Q: What does PBEsol on HSE06 geometries give for F on O's site next to Y on Hf's site in monoclinic HfO2 in P21/c (charge +1, spin 1/2, on the O site with 3 Hf at a mean 2.08 Å, about C1 symmetry, nucleus: O with 3 Hf at 2.04 to 2.16 Å, 2.83 Å from the atom with the most spin) (remark: the sign means little, as η is near 1)?
A: The ¹⁷O quadrupolar coupling constant CQ is -0.98 MHz.

Task: estimate the r2SCAN on HSE06 geometries result for C on O's site next to Ti on Hf's site in HfZrO4 in Pc (polar orthorhombic phase, Hf and Zr in alternate (001) planes, charge -1, spin 1/2, on the O site with 2 Hf and 1 Zr at a mean 2.11 Å, about C1 symmetry, nucleus: O with 2 Zr at 2.03 to 2.15 Å and 1 Hf at 2.11 Å, 2.93 Å from the atom with the most spin) (remark: this charge is never the stable one).
Answer: ¹⁷O quadrupolar coupling constant CQ 1.51 MHz and net unpaired spin inside the atomic Voronoi polyhedron 0.017 electrons

Task: estimate the DD-PBE0 on HSE06 geometries result for As on Ga's site in β-Ga2O3 in C2/m (charge +1, spin 1/2, on the Ga site with 4 O at a mean 1.84 Å, about Cs symmetry, nucleus: O with 1 As at 1.80 Å and 2 Ga at 1.96 Å, 1.8 Å from the atom with the most spin) (remark: this charge is never the stable one; the sign means little, as η is near 1).
Answer: ¹⁷O quadrupolar coupling constant CQ 6.16 MHz

Task: estimate the HSE06 result for a Hf_Si-Hf_Si pair in quartz (SiO2) in P3221, no. 154 (charge -1, spin 1/2, about C1 symmetry, nucleus: O with 2 Hf at 1.93 to 1.97 Å, 1.97 Å from the atom with the most spin) (remark: the sign means little, as η is near 1).
Answer: ¹⁷O quadrupolar coupling constant CQ 1.32 MHz and quadrupole asymmetry parameter 0.99

Q: What does r2SCAN on HSE06 geometries give for F on O's site next to Zn on Al's site in α-Al2O3 in R-3c (charge -1, spin 1/2, about C1 symmetry, nucleus: O with 3 Al at 1.81 to 1.90 Å and 1 Zn at 1.93 Å, 1.93 Å from the atom with the most spin) (remark: this charge is never the stable one)?
A: The ¹⁷O quadrupolar coupling constant CQ is 1.83 MHz and the net unpaired spin inside the atomic Voronoi polyhedron is 0.047 electrons.

Task: estimate the DD-PBE0 on HSE06 geometries result for Al on Zr's site next to Hf on Zr's site in monoclinic ZrO2 in P21/c (charge 0, spin 1/2, about C1 symmetry, nucleus: O with 3 Zr at 2.05 to 2.20 Å, 2.76 Å from the atom with the most spin) (remark: a lower, rearranged state exists; the sign means little, as η is near 1).
Answer: ¹⁷O quadrupolar coupling constant CQ 1.05 MHz

Q: What does r2SCAN on HSE06 geometries give for S_O in rutile SnO2 (charge +1, spin 1/2, about C2v symmetry, nucleus: O with 3 Sn at 2.07 to 2.08 Å, 2.9 Å from the atom with the most spin, mean of 4 alike) (remark: this charge is never the stable one)?
A: The ¹⁷O quadrupolar coupling constant CQ is 5.83 MHz and the net unpaired spin inside the atomic Voronoi polyhedron is 0.030 electrons.

Q: What does r2SCAN on HSE06 geometries give for B on Si's site next to a vacancy of O in HfSiO4 in I41/amd (charge 0, spin 1/2, about Cs symmetry, nucleus: O with 1 Si at 1.63 Å and 2 Hf at 2.10 to 2.26 Å, 2.1 Å from the atom with the most spin)?
A: The ¹⁷O quadrupolar coupling constant CQ is -2.79 MHz and the net unpaired spin inside the atomic Voronoi polyhedron is 0.013 electrons.

Q: What does HSE06 give for Al on Ti's site next to Y on Ti's site in anatase TiO2 in I41/amd (charge -1, spin 1/2, about Cs symmetry, nucleus: O with 3 Ti at 1.92 to 2.00 Å, 2.69 Å from the atom with the most spin, mean of 2 alike) (remark: this charge is never the stable one; the sign means little, as η is near 1)?
A: The ¹⁷O quadrupolar coupling constant CQ is -1.17 MHz and the quadrupole asymmetry parameter is 0.99.

Q: What does DD-PBE0 on HSE06 geometries give for a V_O-Zn_Ga pair in ZnGaInO4 in P2/m, no. 10 (Ga and Zn ordered in rows, charge 0, spin 1/2, on the O site with 2 Ga and 2 Zn at a mean 1.99 Å, about Cs symmetry, nucleus: O with 2 Ga at 1.87 to 1.95 Å and 2 Zn at 2.05 to 2.21 Å, 2.21 Å from the atom with the most spin, mean of 2 alike) (remark: this charge is never the stable one; the sign means little, as η is near 1)?
A: The ¹⁷O quadrupolar coupling constant CQ is 3.32 MHz.

Q: What does r2SCAN on HSE06 geometries give for Tc_Ge in argutite (GeO2) (charge +2, spin 1/2, about D2h symmetry, nucleus: O with 3 Ge at 1.87 to 1.92 Å, 4.4 Å from the atom with the most spin, mean of 8 alike)?
A: The ¹⁷O quadrupolar coupling constant CQ is 7.71 MHz and the net unpaired spin inside the atomic Voronoi polyhedron is 0.002 electrons.